[HSE06@PBE] rhombohedral GaS (No. 160), 2D sheet, 3 layers thick: electron affinity = 3.7 eV
[HSE06] Hf2TiS6 (C2/m), sheet, 1 layer: electron affinity = 5.3 eV
[AM05] HfTiO4 (P-421m), (100) surface, 7.1 Å film: electron affinity = 4.8 eV
[r²SCAN+rVV10] 3R-GaSe, 2D sheet, 2 layers thick: electron affinity = 3.8 eV [measured: GaSe (phase not stated): electron affinity = 3.35 eV]
[PBEsol] geikielite (TiMgO3), (0001) surface plane, 13.9 Å thick film: electron affinity = 2.3 eV
[PBE] (10-11)-oriented 2H-Ge surface, H-passivated thin film, t = 7.7 Å: electron affinity = 3.3 eV
[vdW-DF-C09] (001)-oriented monoclinic GeSiO4 surface (No. 13), 4.7 Å thick film: electron affinity = 4.3 eV
[PBEsol] (11-20)-oriented rhombohedral In3Ga2As5 surface (No. 160), 4.2 Å thick film: electron affinity = 3.7 eV
[r2SCAN] (100)-oriented tetragonal Ga2Te5 surface (No. 87), 7.9 Å thick film: electron affinity = 4.1 eV
[PBE+D3] GeP (C2/m), sheet, 1 layer: electron affinity = 4.2 eV
[PBEsol] (11-20)-oriented trigonal NbLiO3 surface, 10.4 Å thick film: electron affinity = 3.6 eV [measured: NbLiO3 (R3c): electron affinity = 1.5 eV]
[HSE06@PBE] 4H-SiC (P63mc), (10-10) surface, 5.3 Å film, hydrogen-capped: electron affinity = 1.5 eV
[PBE+D3] (11-20)-oriented trigonal AlB2P3 surface (No. 156), 3.4 Å thick film: electron affinity = 4.1 eV
[PBEsol] greenockite (CdS), (10-10) surface plane, 10.7 Å thick film: electron affinity = 4.5 eV [measured: CdS (P63mc): electron affinity = 4.5 eV]
[LDA] Cd4ZnS3Se2 (Imm2), (100) surface, 6.2 Å film: electron affinity = 4.2 eV
[HSE03] GeSi2N4 (P21/m), (010) surface, 7.4 Å film: electron affinity = 4.5 eV
[optB86b-vdW] (100)-oriented tetragonal AlInP2 surface (No. 115), 14.0 Å thick film: electron affinity = 4.4 eV
[rev-vdW-DF2] (110)-oriented chalcopyrite GaAgS2 surface (No. 122), 6.0 Å thick film: electron affinity = 4.2 eV
[PBE+D3(BJ)] (11-20)-oriented trigonal ZnCdSeTe surface (No. 156), 6.5 Å thick film: electron affinity = 3.8 eV
[r2SCAN] (11-20)-oriented hexagonal Ta2AsP surface (No. 187), 6.6 Å thick film: electron affinity = 4.4 eV
[HSE06@PBE] (110)-oriented orthorhombic SnZrS4 surface (No. 74), 5.1 Å thick film: electron affinity = 4.4 eV
[HSE06] trigonal PtS2 (No. 164), 2D sheet, 2 layers thick: electron affinity = 4.6 eV
[PBEsol] (11-20)-oriented rhombohedral HgCdAsI surface (No. 160), 6.9 Å thick film: electron affinity = 3.8 eV
[r²SCAN+D3(BJ)] (11-20)-oriented rhombohedral Al2CTe surface (No. 160), 11.0 Å thick film: electron affinity = 3.9 eV
[PBEsol+D3(BJ)] monoclinic SnSSe (No. 12), 2D sheet, 1-layer: electron affinity = 5.3 eV
[r2SCAN] (010)-oriented monoclinic SnGe2Te3 surface (No. 8), 6.5 Å thick film: electron affinity = 4.3 eV
[revPBE+D3(BJ)] (110)-oriented cubic AlP surface, 7.8 Å thick film: electron affinity = 4.2 eV
[optB86b-vdW] (110)-oriented InP surface, 8.4 Å thick film: electron affinity = 4.2 eV [measured: electron affinity = 4.38 eV (single crystal, (110) face, photoelectric threshold minus gap)]
[RPBE] (010)-oriented orthorhombic AlGaScN3 surface (No. 44), 4.3 Å thick film: electron affinity = 2.3 eV
[HSE06@PBE] (110)-oriented tetragonal SnGeSeTe surface (No. 99), 11.8 Å thick film: electron affinity = 3.6 eV
[HSE06] (110)-oriented orthorhombic SiCO4 surface (No. 20), 4.5 Å thick film: electron affinity = 1.7 eV
[PBEsol] Mg2Br3Cl, 2D sheet: electron affinity = 3.2 eV